Computed values

With DFT-PBEsol, we obtain for LaIn3 [Pm-3m, no. 221] a bulk modulus of 59 GPa. Calculations on BaTiO3 [Pm-3m] (on the lattice of SrTiO3) with PET-MAD-S 1.6+D3(BJ) (machine-learned potential) yield a bulk modulus of 229 GPa. Experiment gives unstrained BaTiO3 (cubic perovskite, Pm-3m) a bulk modulus of 200 GPa. With MACE-MPA-0+D3(BJ) (machine-learned potential), we obtain for Li3NO4 [Pnma, no. 62] a bulk modulus of 66 GPa. Calculations on LaPdSb2 [P4/nmm, no. 129] with DFT-PBEsol yield a bulk modulus of 71 GPa. Calculations on Ba3Hf2ZrO9 [P-3m1, no. 164] with MACE-MPA-0 (machine-learned potential) yield a bulk modulus of 156 GPa. Calculations on InGaNAs [I212121] with DFT-r2SCAN yield a bulk modulus of 96 GPa. Calculations on RbAgF3 [Pm-3m] (started as I4/mcm) with SevenNet-0 (machine-learned potential) yield a bulk modulus of 42 GPa. With MACE-MPA-0 (machine-learned potential), we obtain for MnFeNi6 [P4/mmm, no. 123] a bulk modulus of 202 GPa. Calculations on beta-NiMn with DFT-PBEsol yield a bulk modulus of 177 GPa. Calculations on B13Si2 [R-3m] with PET-OMAD-S (machine-learned potential) yield a bulk modulus of 141 GPa. Calculations on wurtzite MgTe with MS2 yield a bulk modulus of 38 GPa. Calculations on hcp Al with revPBE yield a bulk modulus of 77 GPa. As measured, Al (Fm-3m) has a bulk modulus of 75 GPa (adiabatic). Calculations on AlP [Pa-3, no. 205] with MACE-MPA-0 (machine-learned potential) yield a bulk modulus of 83 GPa. In experiments on AlP (F-43m), the bulk modulus is 95 GPa. Calculations on RuRhNi2Al4 [R-3m, no. 166] with SevenNet-0 (machine-learned potential) yield a bulk modulus of 180 GPa. Calculations on ScAuCdAl [F-43m, no. 216] with PET-OMat-S (machine-learned potential) yield a bulk modulus of 86 GPa. With GFN1-xTB (tight binding), we obtain for InGa4P5 [I-4m2, no. 119] a bulk modulus of 72 GPa. With PBE+D3(BJ), we obtain for HfSe2 [P63/mmc, no. 194] a bulk modulus of 40 GPa. With MACE-MPA-0 (machine-learned potential), we obtain for wurtzite AlAs [P63mc] a bulk modulus of 86 GPa. In the lab, AlAs (zincblende, F-43m) shows a bulk modulus of 74 GPa. With SevenNet-0 (machine-learned potential), we obtain for LaTiO2Se [P4/mmm, no. 123] a bulk modulus of 141 GPa. With DFT-PBEsol, we obtain for ZnTe a bulk modulus of 51 GPa. As measured, ZnTe (F-43m) has a bulk modulus of 50.9 GPa. Calculations on Mo2TiN3 [P-6m2, no. 187] with PET-OMat-S (machine-learned potential) yield a bulk modulus of 314 GPa. With DFT-PBE, we obtain for Sr2TiPbO6 [P4/mmm, no. 123] a bulk modulus of 133 GPa. Calculations on W2MoO9 [Cmmm] with PET-OMat-S (machine-learned potential) yield a bulk modulus of 164 GPa. With MACE-MPA-0 (machine-learned potential), we obtain for Bi3Sb5 [R3m, no. 160] a bulk modulus of 33 GPa.